{"compound": "rhombohedral BiCs2Se6", "space_group": "R-3", "method": "r2SCAN+rVV10", "total magnetic moment per atom [Bohr magnetons per atom]": 0.00}
{"compound": "trigonal LuCsS2", "space_group": "P-3m1", "method": "r2SCAN", "remark": "without LO-TO splitting", "highest-frequency Γ mode without LO–TO splitting [cm⁻¹]": 284}